DFT results

formula & space group & system & method & remark & result \\
\hline
WCrCN & I-4m2, no. 119 & - & DFT (PBE) & - & computed bandgap energy 0.00 eV \\
Pb$_{2}$AlNbO$_{6}$ & P4/mmm, no. 123 & - & DFT-LDA & doubtful & relative permittivity ε$_{r}$ (electronic contribution, averaged over directions) 7.148; long-wavelength index of refraction (isotropic average) 2.674 \\
zirconium orthosilicate & P2/c, no. 13 & lattice parameters set to ZrTiO$_{4}$ values & DFT (PBEsol) & - & ⟨d$_{NN}$⟩ 1.859 angstrom; average distance from the Si site to its 6 nearest neighbors 1.912 angstrom \\
RuIr$_{2}$VO$_{8}$ & Cmm2, no. 35 & - & PET-OMat-S (machine-learned potential) & - & G$_{VRH}$ 100.4 GPa; aggregate Young's modulus Y (VRH) 263.3 GPa; VRH Poisson's ratio 0.311; isotropic aggregate V$_{P}$ 6.549 km s⁻¹; isotropic aggregate V$_{S}$ 3.428 km s⁻¹; θ$_{D}$ from elastic constants 517.1 K \\